Calculated properties

HSE gives MnCo₃Ni₂ [Amm2] a density of states within about 0.2 eV of the Fermi energy of 0.260 states/eV per atom, a spin polarisation of the electronic states near the Fermi level of -27.84 % and a maximum local spin moment of 3.654 μ_B.

r²SCAN predicts that Hf₅Co [Cmmm] has a density of states within about 0.2 eV of the Fermi energy of 1.204 states/eV per atom.

GAM predicts that KTcCl6 [R-3m] (+3.38% shear strain between [1-100] and [11-20]) has a density of states within about 0.2 eV of the Fermi energy of 1.407 states/eV per atom.

BEEF-vdW predicts that CuPAsN [I212121] has a density of states within about 0.2 eV of the Fermi energy of 0.049 states/eV per atom.

LAK gives TiW7 [P4/mmm] a density of states within about 0.2 eV of the Fermi energy of 0.351 states/eV per atom.

rMS-RPBEl gives Ta₅Nb₂ [I4/mmm] (-3% equibiaxial strain in (001)) (remark: doubtful: the k-mesh, or the interpolation on it, may be too coarse) a density of states within about 0.2 eV of the Fermi energy of 1.369 states/eV per atom.

GGA-PBEsol gives V₂MoO₆ [P3̄1m] (cell parameters taken from Ta₂MoO₆) (remark: doubtful: the average over energy may be far from the value at the Fermi level itself, and can even change the other way) a density of states within about 0.2 eV of the Fermi energy of 0.432 states/eV per atom.

PBEsol+SOC predicts that C15b MgLuNi₄ has a density of states within about 0.2 eV of the Fermi energy of 0.862 states/eV per atom.